1. hexagonal PtAs [#194], (11-20) face, 7.8 Å film: r2SCAN+rVV10 (remark: doubtful: it includes the strain energy of another functional's geometry) specific surface energy 0.71 J m-2
2. rhombohedral Co2LaGe [#166], (11-20) face, 4.0 Å film: DFT-LDA specific surface energy 1.66 J m-2
3. AlN [F-43m], (110) surface, 15.5 Å film: DFT (PBEsol) specific surface energy 2.43 J m-2
4. HfTa2Si6 [C222], (001) surface, 13.3 Å film: r2SCAN meta-GGA specific surface energy 2.48 J m-2
5. tetragonal Bi2GaIn [#115], (001) face, 4.8 Å film: PET-OMat-S (machine-learned potential) specific surface energy 0.17 J m-2
6. orthorhombic GaB2As3 [#36], (110) face, 16.1 Å film: PET-MAD-S 1.6 (machine-learned potential) specific surface energy 0.93 J m-2
7. Nb2CrMnP2 [Pmn21], (100) surface, 3.5 Å film: MACE-MPA-0 (machine-learned potential) specific surface energy 2.24 J m-2
8. orthorhombic RuY3 [#62], (010) face, 4.5 Å film: PW91 (remark: doubtful: it includes the strain energy of another functional's geometry) specific surface energy 1.02 J m-2
9. trigonal Zn2CaAs2 [#164], (10-11) face, 9.7 Å film: DFT (PBE) specific surface energy 0.69 J m-2
10. orthorhombic BaCO3 [#62], (001) face, 4.4 Å film: DFT-LDA specific surface energy 0.62 J m-2
11. cubic NiAsSe [#198], (001) face, 11.8 Å film: SevenNet-l3i5 (machine-learned potential) specific surface energy 0.39 J m-2
12. fcc Pd, (110) face, 8.4 Å film: DFT-LDA (remark: doubtful: it includes the strain energy of another functional's geometry) specific surface energy 2.23 J m-2 [expt.: Pd (fcc, Fm-3m): mean surface energy = 2.1 J/m²]
13. cubic PbAg [#221], (110) face, 15.5 Å film: WC (remark: doubtful: it includes the strain energy of another functional's geometry) specific surface energy 0.58 J m-2
14. monoclinic WTaSi4 [#12], (100) face, 8.0 Å film: DFT (PBE) specific surface energy 2.12 J m-2
15. orthorhombic Ag2O3 [#43], (010) face, 9.6 Å film: DFT (PBE) (remark: doubtful: it includes the strain energy of another functional's geometry) specific surface energy 0.96 J m-2
16. rhombohedral AlTiC2 [#166], (10-10) face, 5.3 Å film: PET-OMAD-S (machine-learned potential) specific surface energy 2.37 J m-2
17. orthorhombic MoWTa [#42], (010) face, 9.2 Å film: DFT (PBEsol) (remark: doubtful: it includes the strain energy of another functional's geometry) specific surface energy 3.12 J m-2
18. monoclinic InAl2AsBi2 [#8], (010) face, 6.7 Å film: SevenNet-0 (machine-learned potential) specific surface energy 0.32 J m-2
19. WTiSi2 [Imm2], (100) surface, 4.6 Å film: MACE-MPA-0 (machine-learned potential) specific surface energy 2.01 J m-2
20. rhombohedral AuAgSSe [#160], (11-20) face, 4.0 Å film: DFT (PBEsol) (remark: doubtful: it includes the strain energy of another functional's geometry) specific surface energy 0.19 J m-2
21. sphalerite (ZnS), (110) face, 5.7 Å film: PET-OMat-S+D3(BJ) (machine-learned potential) specific surface energy 0.72 J m-2
22. tetragonal SnMg2SiN4 [#82], (100) face, 7.1 Å film: r2SCAN+D3(BJ) (remark: doubtful: it includes the strain energy of another functional's geometry) specific surface energy 3.38 J m-2
23. cubic IrNbTa2 [#225], (110) face, 6.8 Å film: r2SCAN meta-GGA specific surface energy 2.76 J m-2
24. CdZnS2 [R3m], (11-20) surface, 5.9 Å film: DFT (PBE) (remark: doubtful: it includes the strain energy of another functional's geometry) specific surface energy 0.45 J m-2
25. Cu3Au-type Zn3Ti, (111) face, 11.1 Å film: DFT (PBEsol) specific surface energy 1.65 J m-2
26. orthorhombic NiPtSi2 [#31], (100) face, 5.2 Å film: DFT (PBEsol) specific surface energy 1.86 J m-2
27. baddeleyite-type TiO2 [#14], (010) face, 7.3 Å film: DFT (PBEsol) specific surface energy 1.96 J m-2 [expt.: TiO2 (rutile, P42/mnm): mean surface energy = 2.2 J/m² (calorimetry)]
28. rhombohedral Zn2Cd3S3Se2 [#160], (11-20) face, 4.1 Å film: SCAN (remark: doubtful: it includes the strain energy of another functional's geometry) specific surface energy 0.37 J m-2
29. orthorhombic Cu5Pt [#65], (010) face, 16.1 Å film: DFT (PBEsol) specific surface energy 1.91 J m-2
30. orthorhombic GaCuS2 [#31], (100) face, 3.8 Å film: PBE+D3 (remark: doubtful: it includes the strain energy of another functional's geometry) specific surface energy 0.49 J m-2
31. FeNiB [Ima2], (010) surface, 5.0 Å film: DFT-LDA (remark: doubtful: it includes the strain energy of another functional's geometry) specific surface energy 3.50 J m-2
32. hexagonal GaSe [#194], (10-10) face, 9.8 Å film: DFT (PBE) specific surface energy 0.28 J m-2